Calculated properties

ZnSc₂SnO₆ (R3)
functional: hybrid DFT (HSE06)
electron effective mass: 0.44 m_e